Relaxed structures from a DFT study of interstitial O near the interface of SiO2 on Si(001) (model 2)

They can include metastable forms and reference structures, such as a clean host or a free molecule. Learned potentials proposed many of the starting structures, and made any amorphous part.

A periodic cell (H12O169Si334), relaxed in HSE06:
515
Lattice="12.1738 12.1738 0 -12.1738 12.1738 0 0.0833 -0.0539 29.9199" pbc="T T T"
H -0.089 8.156 0.078
H -0.076 20.339 0.075
Si -3.124 19.118 0.236
Si -3.134 6.946 0.257
Si -5.151 10.743 0.553
Si 7.032 10.748 0.555
Si 4.106 5.249 0.688
O -4.349 7.926 0.709
O 7.838 7.93 0.688
Si 4.079 17.424 0.701
Si -11.244 12.579 0.845
Si 0.929 12.576 0.835
O -3.587 5.573 0.976
O -3.581 17.75 0.964
Si -2.123 3.011 1.118
O 3.882 6.797 1.089
Si -1.035 7.747 1.127
Si -2.131 15.179 1.111
O 3.869 18.973 1.1
Si -1.028 19.923 1.116
O -10.132 11.429 1.179
O 2.04 11.425 1.171
H -8.649 13.399 1.17
H 3.528 13.391 1.169
Si -7.263 13.928 1.248
Si 0 16.269 1.238
Si 0.01 4.1 1.252
Si -1.266 11.636 1.285
Si 10.909 11.637 1.284
Si 4.913 13.925 1.25
O 2.981 9.096 1.908
O 2.98 21.274 1.916
Si 7.311 8.845 1.959
Si -4.873 8.85 1.973
Si -6.024 12.221 2.229
Si 6.153 12.22 2.233
Si 1.126 2.336 2.316
Si -3.444 4.584 2.271
Si 1.123 14.508 2.305
Si -3.445 16.761 2.259
Si 3.54 7.651 2.435
Si -7.435 15.93 2.385
Si 4.731 15.927 2.389
Si 3.534 19.828 2.446
Si -0.133 6.067 2.496
Si -1.186 9.651 2.493
Si -9.663 10.563 2.481
Si 2.51 10.56 2.473
Si -2.256 13.319 2.5
Si 9.92 13.32 2.501
Si -0.132 18.238 2.485
Si -1.184 21.824 2.488
Si -6.592 8.006 3.533
Si 5.586 8.004 3.523
Si -3.149 9.19 3.642
Si 9.027 9.187 3.636
Si -7.818 11.494 3.629
Si 4.354 11.491 3.626
Si -5.44 16.441 3.554
Si 6.73 16.44 3.557
Si 2.955 3.002 3.689
Si 1.792 6.674 3.719
Si -4.246 12.829 3.651
Si 7.931 12.831 3.654
Si 2.949 15.171 3.689
Si 1.785 18.846 3.721
Si 0.634 10.218 3.845
Si -1.906 17.628 3.842
Si 0.632 22.392 3.847
Si -0.53 1.811 3.89
Si -1.906 5.455 3.851
Si -0.53 13.984 3.884
Si -6.047 6.123 4.909
Si 6.127 6.124 4.905
Si -7.238 9.716 5.036
Si 4.936 9.713 5.03
Si -3.686 10.993 5.035
Si 8.489 10.99 5.032
Si -8.496 13.336 4.982
Si 3.674 13.332 4.981
Si -4.869 14.645 5
Si 7.304 14.645 5.005
Si 2.389 4.833 5.058
Si -2.541 7.351 5.06
Si 0.045 12.103 5.137
Si 2.387 17.004 5.057
Si -2.541 19.523 5.056
Si 0.044 24.277 5.14
Si -1.203 3.65 5.175
Si 1.221 8.425 5.181
Si -1.204 15.824 5.168
Si 1.217 20.598 5.183
Si 4.29 5.474 6.312
Si 4.288 17.646 6.31
Si -4.322 6.699 6.415
Si -0.675 7.882 6.441
Si -9.073 9.089 6.413
Si 3.103 9.089 6.412
Si -5.471 10.357 6.418
Si 6.701 10.355 6.415
Si -1.84 11.535 6.412
Si 10.333 11.534 6.412
Si -10.281 12.733 6.421
Si 1.892 12.731 6.421
Si -6.689 13.999 6.356
Si 5.482 13.997 6.355
Si -3.065 15.199 6.429
Si 9.109 15.202 6.434
Si -4.323 18.873 6.412
Si -0.679 20.055 6.44
Si 0.618 4.266 6.494
Si 0.615 16.438 6.491
Si 3.68 7.264 7.747
Si -6.08 12.184 7.744
Si 6.092 12.181 7.741
Si -7.293 15.829 7.717
Si 4.881 15.828 7.715
Si 3.68 19.437 7.746
Si 1.253 2.393 7.773
Si -3.673 4.868 7.768
Si -0.031 6.084 7.821
Si -4.895 8.525 7.773
Si 7.275 8.524 7.773
Si -1.236 9.723 7.784
Si -9.694 10.916 7.776
Si 2.481 10.915 7.776
Si -2.437 13.362 7.764
Si 9.738 13.362 7.764
Si 1.251 14.566 7.771
Si -3.677 17.038 7.762
Si -0.035 18.255 7.818
Si -1.239 21.896 7.784
Si -0.588 1.772 9.114
Si 3.069 3.032 9.115
Si 1.835 6.708 9.121
Si -6.708 7.908 9.13
Si 5.462 7.907 9.134
Si -3.064 9.112 9.125
Si 9.105 9.113 9.124
Si 0.621 10.326 9.114
Si -7.884 11.568 9.118
Si 4.29 11.566 9.119
Si -4.254 12.754 9.111
Si 7.919 12.753 9.107
Si -0.589 13.944 9.113
Si 3.068 15.206 9.111
Si -5.487 16.416 9.123
Si 6.688 16.416 9.121
Si -1.859 17.622 9.146
Si 1.832 18.879 9.114
Si 0.62 22.5 9.111
Si -1.853 5.454 9.154
Si 2.443 17.041 10.447
Si -1.226 3.592 10.457
Si 2.444 4.867 10.453
Si -6.069 6.09 10.47
Si 6.097 6.087 10.474
Si -2.443 7.309 10.487
Si 1.229 8.528 10.501
Si 4.869 9.75 10.483
Si -7.303 9.75 10.477
Si -3.644 10.94 10.482
Si 8.526 10.943 10.481
Si 0.021 12.128 10.504
Si -8.505 13.373 10.489
Si 3.668 13.373 10.485
Si -4.887 14.558 10.463
Si 7.289 14.557 10.457
Si -1.23 15.763 10.454
Si -2.455 19.474 10.475
Si 1.224 20.698 10.493
Si 0.022 24.302 10.502
Si 0.604 4.242 11.779
Si 4.275 5.468 11.815
Si -4.257 6.718 11.846
Si -0.623 7.931 11.846
Si -9.128 9.175 11.844
Si -5.477 10.361 11.823
Si 6.696 10.364 11.826
Si -3.055 15.124 11.802
Si 9.12 15.125 11.799
Si 0.601 16.413 11.772
Si 4.278 17.647 11.801
Si -4.265 18.893 11.844
Si -0.634 20.089 11.826
Si 3.046 9.18 11.858
Si -1.809 11.498 11.861
Si 10.365 11.498 11.856
Si -10.314 12.734 11.863
Si 1.86 12.735 11.862
Si -6.69 13.959 11.864
Si 5.486 13.958 11.855
Si 1.251 2.434 13.127
Si -3.662 4.809 13.082
Si -0.045 6.061 13.12
Si 3.694 7.328 13.126
Si 1.246 14.608 13.123
Si -3.672 16.985 13.077
Si -0.052 18.229 13.109
Si 3.694 19.501 13.116
Si -4.822 8.596 13.194
Si 7.353 8.599 13.197
Si -6.133 12.115 13.245
Si 6.034 12.119 13.246
Si -2.463 13.302 13.199
Si 9.717 13.306 13.195
Si -7.276 15.818 13.181
Si 4.907 15.824 13.157
Si -1.185 9.718 13.306
Si -9.742 10.929 13.319
Si 2.436 10.943 13.33
Si -1.205 21.869 13.279
Si 1.808 18.897 14.342
Si -0.57 1.788 14.437
Si 1.812 6.727 14.36
Si -0.576 13.962 14.435
Si -1.9 17.583 14.445
Si 3.07 3.025 14.504
Si -1.889 5.405 14.455
Si -6.651 7.952 14.484
Si 5.523 7.962 14.487
Si 3.082 15.205 14.472
Si -5.427 16.427 14.516
Si 6.746 16.426 14.509
Si -4.302 12.684 14.586
Si 7.875 12.682 14.569
Si -3.039 9.163 14.668
Si 9.135 9.16 14.677
Si 0.609 10.35 14.744
Si -7.901 11.475 14.715
Si 4.27 11.494 14.732
Si 0.59 22.475 14.7
Si 2.55 4.982 15.689
Si 2.546 17.149 15.657
Si -1.179 3.588 15.785
Si -5.812 6.196 15.779
Si -2.773 7.111 15.823
Si -4.783 14.602 15.847
Si 7.398 14.596 15.825
Si -1.206 15.76 15.765
Si -5.802 18.38 15.777
Si -2.763 19.282 15.834
Si -0.055 0.072 15.94
Si 1.175 8.353 15.935
Si -8.511 13.414 15.935
Si 3.663 13.453 15.932
Si 1.17 20.504 15.929
Si -0.018 12.316 15.999
Si -7.303 9.557 16.09
Si 4.868 9.567 16.098
Si -3.677 10.973 16.131
Si 8.488 10.982 16.127
O -4.301 6.653 16.394
O -4.293 18.827 16.399
Si 0.613 16.657 16.918
Si 0.615 4.524 16.964
Si 4.254 6.052 16.984
Si 4.23 18.206 16.983
Si -0.695 7.331 17.064
Si -0.675 19.458 17.081
Si -2.063 12.428 17.229
Si 10.101 12.436 17.21
Si -6.63 14.138 17.18
Si 5.556 14.154 17.167
Si -2.826 14.757 17.175
Si 9.345 14.764 17.154
Si 3.219 8.22 17.264
Si -10.35 12.765 17.261
Si 1.795 13.098 17.322
Si 3.217 20.387 17.252
O -0.079 5.9 17.549
Si -5.414 9.957 17.515
Si 6.755 9.976 17.521
O -0.056 18.023 17.56
H -9.957 11.509 17.948
O -6.92 15.488 18.031
O 5.319 15.52 18.012
H 2.166 11.979 18.223
O -6.172 13.019 18.252
O 5.968 13.027 18.251
O 1.449 1.718 18.399
O -0.845 8.17 18.437
Si 1.471 15.191 18.484
O -0.806 20.278 18.468
O -3.081 3.356 18.606
O -3.05 15.519 18.636
Si 1.423 3.306 18.745
Si 4.328 4.466 18.679
Si 4.282 16.581 18.653
O 2.996 8.482 18.875
O 3.003 20.673 18.86
Si -6.126 11.599 19.006
Si 6.009 11.611 19.009
O 2.907 15.789 18.992
O 2.914 3.815 19.104
O 9.915 10.161 19.133
O -2.279 10.175 19.238
Si -4.87 8.392 19.317
Si 7.343 8.438 19.327
O -3.32 7.839 19.369
Si -1.676 11.664 19.403
Si 10.496 11.651 19.369
O -3.298 20.013 19.358
O -5.902 7.132 19.475
O 6.288 7.208 19.512
Si -1.919 8.642 19.521
Si -1.898 20.818 19.5
O -7.596 11.316 19.626
O 4.535 11.334 19.628
O -0.105 11.705 19.847
O 0.5 15.136 19.778
O -0.113 23.831 19.825
O 5.035 4.962 20.041
O 4.905 17.107 20.047
O 0.519 3.559 20.05
O -5.071 11.707 20.232
O 7.056 11.71 20.242
Si -3.258 15.389 20.242
Si 8.892 15.38 20.21
Si 2.945 8.286 20.483
H -5.068 9.213 20.533
H 7.197 9.271 20.54
O -4.274 14.174 20.536
O 7.887 14.155 20.497
Si 2.946 20.475 20.467
Si 5.444 6.397 20.645
O 9.644 12.241 20.613
O -2.505 12.293 20.643
Si 5.399 18.532 20.618
O -9.816 12.159 20.721
O 2.336 12.177 20.802
O -1.857 2.864 20.872
O 1.459 7.837 20.934
O -1.175 8.574 20.937
O -1.835 15.076 20.932
O 1.453 20.049 20.91
O -1.174 20.834 20.93
O -3.918 4.495 20.963
O 4.093 7.239 20.975
Si -8.504 11.235 20.952
Si 3.651 11.235 20.972
Si 8.123 12.642 21.004
Si -4.038 12.653 21.023
O -3.9 16.686 20.976
O 4.082 19.419 20.957
Si -11.391 12.157 21.089
O -8.931 9.704 21.191
O 3.224 9.701 21.192
Si 0.758 12.115 21.167
Si -0.254 14.952 21.183
Si -0.301 2.899 21.26
O 0.281 1.433 21.562
Si 0.041 7.853 21.716
Si 0.042 20.103 21.702
O 0.203 13.512 21.751
O -0.466 18.583 21.849
O -5.85 5.995 21.904
O -0.449 6.323 21.858
O -5.808 18.21 21.936
O -7.642 11.693 22.229
O 4.541 11.671 22.239
O 0.621 10.995 22.292
O 0.134 16.055 22.278
Si -4.802 16.981 22.303
Si 7.352 16.966 22.289
O 0.631 23.308 22.306
H -4.227 12.496 22.466
H 7.956 12.507 22.452
O -0.137 3.788 22.581
O -5.58 15.623 22.744
O 6.588 15.604 22.741
Si -0.157 17.474 22.965
Si -0.23 5.307 23.08
O 0.134 8.623 23.147
O 0.164 20.893 23.117
Si 0.061 22.458 23.532
O -3.917 5.231 23.563
Si 0.052 10.192 23.55
O -3.894 17.389 23.586
O -7.166 13.737 23.71
O 5.006 13.722 23.722
O 1.158 17.966 23.737
O 1.141 5.766 23.769
O -1.462 10.71 23.808
O 10.711 10.768 23.792
Si -7.558 12.179 23.76
Si 4.611 12.164 23.768
O -1.341 17.463 24.046
Si -6.048 14.826 24.075
Si 6.119 14.82 24.078
O -1.399 5.474 24.166
O 3.162 11.922 24.443
O -8.998 11.949 24.453
O -6.443 11.383 24.6
O 5.719 11.377 24.624
Si -2.733 16.958 24.635
Si -2.783 4.848 24.66
O -2.611 3.237 24.77
O 0.984 10.479 24.848
O -3.962 10.611 24.797
O 8.217 10.665 24.795
O -4.828 14.049 24.818
O 7.353 14.071 24.825
O -2.605 15.347 24.761
O 0.975 22.721 24.846
O 3.241 5.225 25.041
O 5.617 6.35 24.964
O -5.857 8.866 24.986
O 6.36 8.871 24.977
Si -2.445 11.078 25.037
Si 9.736 11.131 25.028
O 3.235 17.416 25.033
O 5.628 18.509 24.986
O -6.701 15.908 25.069
O 5.454 15.902 25.063
Si 1.661 5.401 25.236
O -2.517 12.697 25.218
O 9.675 12.75 25.21
Si 1.651 17.586 25.21
Si -5.449 10.381 25.359
Si 6.741 10.391 25.364
Si -3.332 14.081 25.447
Si 8.852 14.129 25.447
Si 4.753 5.094 25.503
Si -9.788 11.012 25.495
Si 2.386 10.98 25.493
Si 4.74 17.261 25.507
O 0.984 16.158 25.632
O 0.984 3.983 25.665
Si -6.159 7.596 25.917
Si 6.054 7.594 25.896
O -8.888 9.73 25.894
O 3.307 9.716 25.902
O -3.076 5.49 26.111
O -2.978 17.63 26.091
O 1.289 6.622 26.235
O -1.859 10.183 26.246
O 10.321 10.231 26.233
O 1.263 18.799 26.213
O -9.274 14.617 26.619
O 2.902 14.622 26.584
Si 1.371 2.912 26.821
O -4.868 7.262 26.827
Si 1.374 15.09 26.792
O -4.806 19.399 26.757
O 0.437 1.566 26.867
O -7.391 7.891 26.913
O 4.849 7.907 26.924
O -10.039 11.774 26.893
O 2.124 11.759 26.879
O 0.442 13.742 26.852
O 6.67 10.548 26.992
O -5.525 10.553 26.985
O -3.405 14.37 27.032
O 8.779 14.403 27.035
O 4.754 5.149 27.118
O 4.723 17.308 27.122
H -8.555 14.829 27.219
H 3.616 14.81 27.198
Si -3.956 6.038 27.342
Si -8.48 9.005 27.289
Si 3.732 8.997 27.296
Si -3.899 18.183 27.3
O -0.147 8.512 27.525
O -0.184 20.681 27.501
Si 1.096 7.438 27.618
Si -1.045 9.878 27.594
Si 1.064 19.614 27.598
Si -1.054 22.065 27.582
Si -11.275 12.409 27.702
Si 0.894 12.408 27.688
O -4.863 16.967 27.788
O 7.275 16.979 27.825
O -0.175 11.215 27.874
O 2.386 20.492 27.94
O -0.161 23.381 27.888
O 2.432 8.299 27.95
O -6.756 15.083 28.107
O 5.396 15.078 28.114
O 1.133 3.698 28.194
O 1.145 15.879 28.166
Si -6.401 16.671 28.169
Si 5.738 16.667 28.182
O -7.762 10.035 28.326
O 4.429 10.039 28.333
O -6.702 12.456 28.296
O 5.488 12.456 28.294
Si -6.357 10.861 28.368
Si 5.835 10.862 28.372
O -2.888 12.322 28.532
O 9.288 12.343 28.532
O -3.056 6.59 28.572
Si -3.31 13.882 28.552
Si 8.868 13.905 28.552
O -3.033 18.75 28.551
O 0.894 18.463 28.743
O 0.92 6.291 28.765
O -2.168 9.787 28.781
O -2.182 21.976 28.765
Si -6.329 13.835 29.061
Si 5.848 13.836 29.064
O -10.9 12.908 29.198
O 1.271 12.904 29.186
Si 1.3 4.801 29.337
O -4.735 13.97 29.298
O 7.44 13.991 29.294
Si 1.281 16.976 29.319
O -2.324 2.664 29.431
O -2.328 14.822 29.424
Si -2.783 11.086 29.61
Si 9.392 11.101 29.603
O -6.696 17.293 29.619
O 5.444 17.291 29.63
O 2.865 4.734 29.798
O 2.836 16.919 29.81
